Within DFT (LDA), layered perovskite strontium orthotitanate (remark: doubtful) is found to have an electron effective mass m* of 0.59 mₑ.
Within DFT (r2SCAN), Au₂CdS₃SiTe in Cm, #8 is found to have an electron effective mass m* of 0.51 mₑ.
BrTe in P-1, #2 was studied in DFT (LDA), where its electron effective mass m* equals 0.28 mₑ.
Within DFT (r2SCAN), CsNa₂O₄P in I-42m, #121 (same cell size and shape as CsNa₂VO₄) is found to have an electron effective mass m* of 0.46 mₑ.
CsSbTe₂ in R3m, #160 was studied in vdW-DF2, where its electron effective mass m* equals 0.14 mₑ.
Within DFT-PBEsol, F₂HTl in R-3m, #166 is found to have an electron effective mass m* of 0.59 mₑ.
LaO₆SbSn in P-31m, #162 was studied in DFT-PBEsol, where its electron effective mass m* equals 0.55 mₑ.
Within DFT (r2SCAN), alpha-rhombohedral boron ((11-20) plane strained biaxially by +2.4%, remaining dimensions unchanged) is found to have an electron effective mass m* of 0.56 mₑ. In the lab, unstrained B (β-rhombohedral, R-3m) shows an electron mass of 4.5 m_e.
O₈P₂Zn₃ in P-1, #2 (uniaxial [010] strain of -2.25%, laterally clamped) was studied in DFT (r2SCAN), where its electron effective mass m* equals 0.43 mₑ.
Within r²SCAN+D3(BJ), POF in P21 (+3.6% uniaxial strain along [001]) is found to have an electron effective mass m* of 2.07 mₑ.
ScOF (scandium oxyfluoride) in Pmmn, #59 was studied in HSE06+D3 (remark: doubtful), where its electron effective mass m* equals 1.73 mₑ.
Within DFT-PBEsol, Ca2MnS3 in C2/m is found to have an electron effective mass m* of 0.61 mₑ.
Cl₆SiSr in Fm-3m, #225 was studied in HSEsol+SOC, where its electron effective mass m* equals 0.46 mₑ.
Al₂AsSb in R3m, #160 was studied in DFT (r2SCAN) (remark: doubtful), where its electron effective mass m* equals 0.14 mₑ.
Cd₃STe₂ in Imm2, #44 (biaxially strained by -3% in the (001) plane) was studied in r²SCAN+rVV10, where its electron effective mass m* equals 0.10 mₑ.
Within hybrid DFT (HSE06), Li₂O₃SeTa₂ in P3m1, #156 is found to have an electron effective mass m* of 0.69 mₑ.
Cd3HgSe4 in Pmm2 was studied in hybrid DFT (HSE06), where its electron effective mass m* equals 0.09 mₑ.
Within DFT-PBEsol, F₆FeK in R-3, #148 (remark: doubtful) is found to have an electron effective mass m* of 5.51 mₑ.
Within SOGGA, F₄SrZn in Cmcm, #63 is found to have an electron effective mass m* of 0.51 mₑ.
Cs₃S₄Ta in I-42m, #121 was studied in DFT (LDA), where its electron effective mass m* equals 0.74 mₑ.
InGa3BP5 in R3m was studied in BEEF-vdW (remark: doubtful: the gap is so narrow that the bands may be inverted), where its electron effective mass m* equals 0.18 mₑ.
BeCaO₂ in I-42d, #122 was studied in TM (remark: doubtful), where its electron effective mass m* equals 2.56 mₑ.
RbTe in P-62m, #189 (P = 1 GPa) was studied in hybrid DFT (HSE06), where its electron effective mass m* equals 0.22 mₑ.
C₂₀H₁₇N₃O₃ in P1, #1 was studied in TPSS (remark: doubtful), where its electron effective mass m* equals 4.99 mₑ.
GeF4 in C2/c was studied in rev-vdW-DF2, where its electron effective mass m* equals 0.75 mₑ.
Within mBJ, C₁₀H₁₂O₈ in P-1, #2 (P = 6 GPa) is found to have an electron effective mass m* of 5.06 mₑ.
Within r²SCAN+D3(BJ), C₁₀H₂₄P₂O₄ in C2/m, #12 (+2% uniaxial strain parallel to [001]) (remark: doubtful) is found to have an electron effective mass m* of 1.93 mₑ.
Within DFT-PBEsol, Al₃As₂InP₂ in Pm, #6 (same cell size and shape as GaAl₃As₂P₂) is found to have an electron effective mass m* of 0.31 mₑ.
Within HLE16, CuKMgS₂ in P2/c, #13 is found to have an electron effective mass m* of 0.74 mₑ.
Within BEEF-vdW, MnO₆SrW in P312, #149 (remark: doubtful) is found to have an electron effective mass m* of 5.33 mₑ.
Within DFT-PBEsol, SrLaAlO₄ (strontium lanthanum aluminate) in I4mm, #107 is found to have an electron effective mass m* of 0.64 mₑ.
Within DFT-PBEsol, Pb₄SSe₄Sr in Immm, #71 (remark: doubtful) is found to have an electron effective mass m* of 0.19 mₑ.